DFT results

When the (301) facet of Pt8Ni in I4/mmm (outermost layer Pt8Ni, subsurface Pt8Ni) is calculated with r2SCAN meta-GGA, the vertical relaxation of surface platinum (negative towards the centre of the slab) is 0.00 Å and the vertical relaxation of surface nickel (negative towards the centre of the slab) is -0.02 Å.

We ran r2SCAN meta-GGA on the (001) facet of Ir2LaSi in Cmcm (outermost layer Ir2LaSi, subsurface Ir2LaSi) and found that its vertical relaxation of surface lanthanum (negative towards the centre of the slab) is -0.07 Å and its vertical relaxation of surface silicon (negative towards the centre of the slab) is 0.10 Å.

When the (10-10) facet of La3Ba2Si7 in P-62m (outermost layer Si, subsurface Ba) is calculated with r2SCAN meta-GGA, the vertical relaxation of surface silicon (negative towards the centre of the slab) is -0.23 Å.

When the (100) facet of PSe in P2_1/c (outermost layer Se, subsurface 2 P) is calculated with r2SCAN+rVV10, the vertical relaxation of surface selenium (negative towards the centre of the slab) is -0.01 Å.

We ran r2SCAN+rVV10 on the (0001) facet of BiSb2Te4 in R-3m (outermost layer Te, subsurface Sb) and found that its vertical relaxation of surface tellurium (negative towards the centre of the slab) is 0.01 Å.

When the (110) facet of antiperovskite Ni3MgC (outermost layer half a plane of Ni, subsurface MgNiC) is calculated with r2SCAN meta-GGA, the vertical relaxation of surface nickel (negative towards the centre of the slab) is -0.22 Å.

We ran r2SCAN meta-GGA on the (100) facet of TaMgN2 in I4_1/amd (outermost layer TaMgN2, subsurface TaMgN2) and found that its vertical relaxation of surface magnesium (negative towards the centre of the slab) is 0.08 Å, its vertical relaxation of surface tantalum (negative towards the centre of the slab) is -0.14 Å and its vertical relaxation of surface nitrogen (negative towards the centre of the slab) is 0.07 Å.

When the (101) surface of BaMn2Bi2 in I4/mmm (ending in half a plane of Ba over Mn) is calculated with r2SCAN+rVV10, the vertical relaxation of surface barium (negative towards the centre of the slab) is -0.44 Å.